| compound | space group | case | method | remark | result |
|---|---|---|---|---|---|
| Tm-substituted polar orthorhombic HfO<sub>2</sub> with Tm on 6.25% of cation sites and 1.56% of the O sites vacant to compensate it | - | all stresses relaxed to zero, one SQS model Hf<sub>30</sub>Tm<sub>2</sub>O<sub>63</sub>, homogeneous (not domain-wall) switching with polar and spacer layers swapped | HSE06 on r2SCAN+rVV10 geometries | not checked against measurements; may be too low, as this method's own top may lie elsewhere; another path to the same state is lower | switching barrier 54.6 meV per formula unit |
| amorphous 3:2:1 indium-gallium-zinc oxide | - | O atom (neighbours In at 2.02 Å (which has 4 O), In at 2.07 Å (5 O), In at 2.19 Å (5 O); 2.58 Å from the defect) at an O vacancy (charge +2; the missing O was bonded to 4 In; nearest metals In at 2.3 Å, In at 2.5 Å, In at 2.6 Å, In at 2.9 Å and In at 3.2 Å), 1 eV broadening, energies calibrated against the measured ZnO peak | LAK with a full core hole on r2SCAN geometries | not checked against measurements; a learned potential made the glass | peak cross-section of the O K-edge absorption (1st of 4 peaks) 1.12 Mb; peak cross-section of the O K-edge absorption (2nd of 4 peaks) 0.69 Mb; peak cross-section of the O K-edge absorption (3rd of 4 peaks) 0.51 Mb; peak cross-section of the O K-edge absorption (4th of 4 peaks) 0.54 Mb |
| bare (111)-oriented copper surface | - | N atom (bonded to 2 H and C, and to Cu of the surface) of intact adsorbed tBuNH2, at a coverage of 1.14/nm² | PBEsol ΔSCF on r2SCAN+rVV10 geometries | not checked against measurements | core-level N 1s binding-energy shift (relative to N bonded to 2 H and C in gaseous tBuNH2, after adding the adsorbate-free surface's work function) -0.16 eV |
| AlN | - | Al-site Li complexed with N-site C, charge 0, spin 1/2, about Cs symmetry, nucleus: Al with 4 N at 1.86 to 2.04 Å, 3.21 Å from the atom with the most spin, mean of 2 alike | HSE06 | this charge is never the stable one; the isotropic part lacks core polarization | isotropic ²⁷Al hyperfine coupling a 28.9 MHz; axial ²⁷Al hyperfine coupling b (A∥ = a + 2b) 3.30 MHz |
| oxidative attack by aqueous H<sub>2</sub>SO<sub>5</sub> on the Ge–H bond of the Ge model cluster GeH<sub>2</sub>(GeH<sub>3</sub>)-H | - | one-step oxidation mechanism, with 3 additional explicit waters, etchant as a preformed complex at 1 M | ωB97M-V/C-PCM//B3LYP-D4 | this method missed its lab check; B3LYP-D4 and ωB97M-V disagree, so the saddle may be misplaced; probably too high, as this functional overestimates saddles with a long O-O bond; ωB97M-V's barriers for Ge and SiGe are far above those from measured etch rates | Gibbs energy barrier at 25 °C (largest rise from the reactants or any minimum reached first) 154.4 kJ/mol; log10 of the Eyring rate per bond in s⁻¹ (25 °C, 1 mol/L of preassociated etchant) -14.3 |
| low-cristobalite SiO<sub>2</sub>(101) (single-silanol coverage: 4.9 nm⁻²) | - | loss peak (mostly the O-H stretch of weakly hydrogen-bonded OH bonded to Si) in the infrared difference spectrum (after less before, reacting groups only, field normal to the surface, 20 cm-1 line width) of the step O-SiMe3* + SiH2(NEt2)2 → O-SiH2(NEt2)* + SiMe3(NEt2) (earlier: SiMe3(NMe2) binds at O-H and loses NMe2 as HNMe2), cell area 1.6 nm² | r2SCAN+rVV10 | such values missed their lab check in r2SCAN+rVV10; the product may have lower forms | harmonic wavenumber 3695 cm-1 |
| VN | No. 187 | Ag diffusion via vacancies, replacing vanadium, with a vanadium-site vacancy as its partner | RPBE on r2SCAN geometries | the same calculation in r2SCAN missed its lab check; a structure wasn't relaxed in its final electronic state | activation energy of diffusion at a fixed vacancy concentration 2.18 eV |
| otherwise hydrogen-terminated Si(110) surface | - | band of the rock of CH3 bonded to Ga (mixed with the rock of CH3 bonded to Si; the highest in wavenumber of 3 such; one mode per cell) at the reacting site after the step Ga(CH3)3(g) → Ga(CH3)2* + CH3* (at two bonded surface atoms (bare Si and bare Si)), cell area 1.3 nm² | rev-vdW-DF2 | not checked against measurements; the product may have lower forms | infrared intensity (per cell, field normal to the surface) 15 km/mol |
| Ti3SiC2 | P63/mmc | Mg migration by the vacancy mechanism, on Si's site, paired with a vacancy of Si | r2SCAN | not checked against measurements | solute-vacancy binding energy (positive if they attract) -0.04 eV |
| Al<sub>2</sub>O<sub>3</sub>(1-102) (α phase, clean surface) | - | etch step CH2F2(g) → CH2F (on 1 Al and 1 O) + F (on 1 Al) (CH2F2 breaking its C-F bond), 1.22 nm² surface cell | rev-vdW-DF2//r2SCAN+rVV10 | not checked against measurements | activation barrier (from the adsorbed state) 1.34 eV; transition-state energy (relative to the separated reactants) 0.56 eV; reverse barrier 2.38 eV |
| interstitial F at the coincidence interface of Si-terminated NiSi2(111) with O-terminated α-quartz SiO2(0001) | - | A = 0.88 nm² per solute, coincidence lattice of 7:4 surface meshes, azimuthal rotation 19.1°, SiO<sub>2</sub> strained by 2.4% and 2.4% | RPBE | the same calculation in r2SCAN missed its lab check; an idealized interface, with no sites tried inside the SiO2; the partner has distorted; the conductor would break within itself first; the bare oxygen-rich face may have a lower form | Rice-Wang change in the work of separation per solute atom (negative if embrittling) (solute on the NiSi2 fracture surface) -0.11 eV |
| Mo(110) with no preadsorbed species | - | band of the symmetric Mo-C stretch of CH2 bonded to C and three Mo (mixed with the skeletal bend at CH2 bonded to C and three Mo; skeletal bend at Mo bonded to C and 10 Mo; one mode per cell) at the reacting site after the step ZnEt2 → ZnEt* + Et*, cell area 1.1 nm² | PBEsol | such values missed their lab check in r2SCAN+rVV10; the product may have lower forms | harmonic wavenumber 462 cm-1 |